DFT results

Ta2TiC3 in P-3m1, #164, (10-10) face, 10.8 Å slab; WC; electronic density of states near the Fermi level (within about 0.2 eV): 0.295 states/eV per atom
rock-salt LuSe in Fm-3m, (110) surface, 4.0 Å film; PBE; electronic density of states near the Fermi level (within about 0.2 eV): 1.018 states/eV per atom
SnPt2SSe5 in Cm; PBE+D3(BJ) (remark: doubtful); electronic density of states near the Fermi level (within about 0.2 eV): 0.080 states/eV per atom
Cu in Fm-3m; r²SCAN; electronic density of states near the Fermi level (within about 0.2 eV): 0.286 states/eV per atom; mean magnitude of the group velocity on the Fermi surface: 11.38 10⁵ m/s
ZrVWC2 in R3m, #160; r²SCAN; electronic density of states near the Fermi level (within about 0.2 eV): 0.295 states/eV per atom
Bi2Te3-type indium(III) telluride, ultrathin sheet, 3L; LDA; electronic density of states near the Fermi level (within about 0.2 eV): 0.356 states/eV per atom
CsMn2P2 in I4/mmm, #139, (101) face, 3.6 Å slab; revPBE (remark: doubtful); electronic density of states near the Fermi level (within about 0.2 eV): 0.291 states/eV per atom; electron spin polarization in an energy window around E_F: -37.93 %
Ti2Te2P in R-3m, sheet, 2 layers; PBE+D3(BJ); electronic density of states near the Fermi level (within about 0.2 eV): 0.484 states/eV per atom
PtTe, (10-10) film, about 7 Å thick; PBEsol (remark: doubtful); electronic density of states near the Fermi level (within about 0.2 eV): 0.505 states/eV per atom
CuSnO2 in P4mm, #99, ultrathin sheet, 3L; r2SCAN+D3(BJ) (remark: doubtful); electronic density of states near the Fermi level (within about 0.2 eV): 0.320 states/eV per atom
bcc indium, (110) face, 13.4 Å slab; r²SCAN (remark: doubtful); electronic density of states near the Fermi level (within about 0.2 eV): 0.503 states/eV per atom
gallium, film, in (010) orientation,, with a thickness of about 12 Å; r²SCAN; electronic density of states near the Fermi level (within about 0.2 eV): 0.561 states/eV per atom